DD-PBE0 on HSE06 geometries predicts that the Ru_Ti defect in antiferrodistortive SrTiO3 (charge 0, spin 1, about C1 symmetry, nucleus: Ru with 6 O at 1.90 to 2.01 Å, part of the defect and with the most spin) (remark: not checked against measurements; some of the distortion may be the host's own) has a quadrupole coupling eQVzz/h of ¹⁰¹Ru of 111 MHz.
r2SCAN on HSE06 geometries predicts that the Ru_Zr defect in monoclinic ZrO2 (charge +2, spin 1, about C1 symmetry, nucleus: Ru with 7 O at 1.84 to 2.15 Å, part of the defect and with the most spin) (remark: not checked against measurements; the ground state is unsure) has a quadrupole coupling eQVzz/h of ¹⁰¹Ru of 108 MHz.
DD-PBE0 on HSE06 geometries predicts that interstitial Ru in wurtzite GaN (P63mc) (charge +1, spin 1/2, about Cs symmetry, nucleus: Ru with 6 N at 2.21 to 2.50 Å and 6 Ga at 2.28 to 2.69 Å, part of the defect and with the most spin) (remark: not checked against measurements; this charge is never the stable one) has a quadrupole coupling eQVzz/h of ¹⁰¹Ru of -101 MHz.
HSE06 gives the Ru_i defect in 4H-SiC (P63mc, hexagonal) (4H polytype, charge +1, spin 1/2, about Cs symmetry, nucleus: Ru with 6 Si at 2.14 to 2.63 Å and 6 C at 2.19 to 2.35 Å, part of the defect and with the most spin) (remark: not checked against measurements) a quadrupole coupling eQVzz/h of ¹⁰¹Ru of -106 MHz and a field-gradient asymmetry η of 0.19.